Simulation summary

Task: estimate the r2SCAN result for a Ge dangling bond with three Ge back-bonds in the near-interface region of Ge(001) covered by GeO$_{2}$ (0.9 Å into the Ge from interface 1, total charge +1, reaction: Ge-H + H on an anion → bare Ge + H2) (remark: one path at one site in one model; the end is hardly a minimum; a lower spin state wasn't relaxed; only H's modes are counted; not checked against measurements).
Answer: ZPE(TS) − ZPE(initial state), H isotope -0.143 eV, forward-barrier shift from zero-point motion with deuterium -0.101 eV, zero-point energy correction to the reverse barrier for hydrogen -0.010 eV, ΔZPE of the reverse barrier with deuterium -0.007 eV, reaction ZPE change, products minus reactants, with ¹H -0.132 eV and ΔE$_{ZPE}$ (reaction, D) -0.094 eV

Task: estimate the PBE0-D3(BJ) on r²SCAN+rVV10 geometries result for one N2 molecule in amorphous ZrO2 (at one cell's bottleneck, in a ring of 4 Zr and 4 O atoms, centred 1.52 Å from the nearest atom of the undisturbed glass, closest contact N to O 2.05 Å) (remark: not checked against measurements; a learned potential made the glass; for the intact gas, which may also react with the glass; a lower path may be missing).
Answer: activation energy for permeation, from the gas phase to the top of the easiest path through the glass 5.00 eV and migration barrier from the lowest-energy site to the highest saddle point on the most favorable path through the glass 3.62 eV